First-principles data

r²SCAN predicts that SnZr (space group P4/mmm) has a V/N of 22.3 Å3/atom. r2SCAN+rVV10 gives the (0001) surface plane of Mg4As2O (space group R-3) a surface energy per unit area of 0.59 J m-2. r²SCAN gives the (100) surface plane of In5La3O12 (space group Ia-3d) (remark: may be polar) a surface energy per unit area of 1.30 J m-2. r2SCAN+rVV10 gives InHg3Na2 (space group P-6m2) a formation enthalpy of -0.26 eV per atom. r²SCAN predicts that magnesium metavanadate (MgV2O6) (space group R-3) has a net magnetic moment μ of 0.00 μB per atom. r²SCAN predicts that a single arsenic impurity atom in manganese disilicide (MnSi2) (space group I4/mmm) has a dissolution energy of arsenic of 1.26 eV, an E_sol(As) at the solubility limit of 1.50 eV, a volume change per As solute atom of 5.8 Å³ and an excess of the dissolution enthalpy at saturation over its element-referenced value of 0.25 eV. r²SCAN gives Ag15HgMoO16AsS2Te4 (space group P1) a mass per unit volume of 6.84 g/cm3 and a cohesive energy Ec of 3.59 eV per atom. r²SCAN gives V7BeAg8F48 (space group C2/m) (remark: the magnetic order is undecided) a net magnetic moment μ of 0.05 μB per atom. r2SCAN+rVV10 gives the (113) surface of Er2RhSi3 (space group Fddd) a surface energy per unit area of 1.69 J m-2. the RPA on parting layers (on PBEsol's orbitals, with r2SCAN+rVV10's spacing and relaxation) gives Sc2Ge2S5 (space group P-3m1) an E_exf (RPA) of 14.6 meV Å⁻². revTPSS predicts that Pt2Ni4W3 (space group Immm) has a V/N of 13.0 Å3/atom. DD-r2SCANH with spin-orbit coupling gives Al3InSb4 (space group Pmn2_1) a calculated Eg of 1.29 eV.